Computed values

According to PBEsol ΔSCF on r²SCAN+rVV10 geometries, a Br atom (bonded to 2 Zr of the surface) of reacted SiBr4 (split into Br3Si (on O and Zr) and Br (on Zr)) on bare monoclinic-phase ZrO2 (-111) substrate (coverage 0.75 per nm²) (remark: its lab check passed, but had no case like this; other products may be lower) has a Br 3d5/2 BE (vs. E_vac of the adsorbate-free surface, one-point calibration to experiment) of 73.48 eV. According to PBEsol ΔSCF on r²SCAN+rVV10 geometries, a Br atom (bonded to 2 Zn of the surface) of reacted HBr (split into Br (on Zn) and H (on O)) on pristine wurtzite ZnO(10-10) (coverage 0.75 per nm²) (remark: its lab check passed, but had no case like this; other products may be lower) has a Br 3d5/2 BE (vs. E_vac of the adsorbate-free surface, one-point calibration to experiment) of 74.19 eV. At the HSE06 ΔSCF on r²SCAN+rVV10 geometries level, a surface Br atom (bonded to Mo of the adsorbate; 2.5 Å above the adsorbate-free surface's top heavy atom) beside reacted MoO2Cl2 (turned into BrCl2MoO2 (with Br from the slab, on Si)) on Si(100)-(2×1):Br with Br–Si–Si–Br dimers (coverage 0.85 per nm²) (remark: its lab check passed, but had no case like this; other products may be lower; less sure, as electrons probably drifted into a level that the hole pulls down) shows a Br 3d5/2 BE (vs. E_vac of the adsorbate-free surface, one-point calibration to experiment) of 74.35 eV. According to HSE06 ΔSCF on r²SCAN+rVV10 geometries, a Br atom (bonded to C of the surface; accepting an H bond from O) of reacted HBr (split into CH3Br (with CH3 from the slab, with no bond to the surface) and H (on O)) on α-cristobalite SiO2(101) slab carrying 4.9 OCH3 per nm² of surface (coverage 0.61 per nm²) (remark: its lab check passed, but had no case like this; other products may be lower) has a Br 3d5/2 BE (vs. E_vac of the adsorbate-free surface, one-point calibration to experiment) of 75.41 eV. At the HSE06 ΔSCF on r²SCAN+rVV10 geometries level, a Br atom (in Br5Ta; bonded to Ta; accepting 2 H bonds from O; one of 5 alike) of reacted TaBr5 (turned into Br5HOTa (with OH from the slab, with no bond to the surface)) on hydroxylated α-Al2O3(0001) (15.3 bridging OH/nm²) (coverage 0.73 per nm²) (remark: its lab check passed, but had no case like this; other products may be lower) shows a Br 3d5/2 BE (vs. E_vac of the adsorbate-free surface, one-point calibration to experiment) of 73.03 eV. According to RPBE ΔSCF on r²SCAN+rVV10 geometries, a Br atom (bonded to Ti, and to Ti of the surface; Br-Ti 2.87 Å, Br-surface Ti 2.71 Å; one of 2 alike) of intact adsorbed TiBr4 on clean C54 TiSi2(001) surface (coverage 0.64 per nm²) (remark: its lab check passed, but had no case like this; the thin slab distorts; the surface is metastable, as it has a lower form; partly dissociated, with a bond stretched by over 18%) has a BE(Br 3d5/2) relative to the Fermi edge with single-line experimental calibration of 69.01 eV.